DFT results

Formula  Symmetry  Functional  Computed smallest direct band-gap energy Eg,dir [eV]
BaFeF4  Cmc2_1, orthorhombic  revPBE+D3  0.63